Calculated properties

formula & case & theory & remark & last normal stress before it first gives way [GPa] \\
\hline
interstitial N at the Σ5 (210)[001] symmetric tilt grain boundary in fcc Cu & N boundary coverage Γ = 1/(0.14 nm²), extension normal to the boundary at 0 K with the in-plane lattice clamped, bicrystal with 30 sites, least width 3.6 Å and 12 Å between adjacent boundaries & r2SCAN & not checked against measurements & 11.7 \\